Calculations on InLi2Pd in F-43m, no. 216 with MACE-MPA-0 (machine-learned potential) yield an average volume per atom of 17 Å³ per atom.